NaAlSi in P4/nmm, tetragonal | r2SCAN meta-GGA | lowest zone-center optical phonon frequency (negative if imaginary) 112.5 cm-1
Ta3Ru2Al3 in Pmm2 | PET-OMat-S (machine-learned potential) | lowest zone-center optical phonon frequency (negative if imaginary) -51.69 cm-1
ordered LiCl$_{0.8}$Br$_{0.2}$ in I4/mmm, tetragonal | PBE+D3(BJ) | lowest zone-center optical phonon frequency (negative if imaginary) 68.61 cm-1
Cs$_{2}$CuBiF$_{6}$ in Fm$\bar{3}$m, cubic | DFT (PBEsol) | lowest zone-center optical phonon frequency (negative if imaginary) 66.74 cm-1
Ca$_{2}$AlTaO$_{6}$ in P4/mmm, tetragonal | DFT (PBE) | lowest zone-center optical phonon frequency (negative if imaginary) -70.74 cm-1
Cd4S2SeTe in Pm | PBE+D3(BJ) | lowest zone-center optical phonon frequency (negative if imaginary) 24.97 cm-1
LaYTi$_{2}$O$_{6}$ in I$\bar{4}$2m, tetragonal | MACE-MPA-0 (machine-learned potential) | lowest zone-center optical phonon frequency (negative if imaginary) -122.9 cm-1
ordered AlAs$_{0.5}$Sb$_{0.5}$ in Pmn2$_{1}$, orthorhombic, -1.5% uniaxial strain along [010] | DFT (PBEsol) | lowest zone-center optical phonon frequency (negative if imaginary) 55.83 cm-1